AlN, Pt_Al, charge +2, spin 1/2, about Cs symmetry, nucleus: Al with 4 N at 1.87 to 1.96 Å, 3.25 Å from the atom with the most spin, mean of 2 alike; PBEsol on HSE06 geometries (remark: the isotropic part lacks core polarization); isotropic ²⁷Al hyperfine coupling a: 6.20 MHz; axial ²⁷Al hyperfine coupling b (A∥ = a + 2b): 0.91 MHz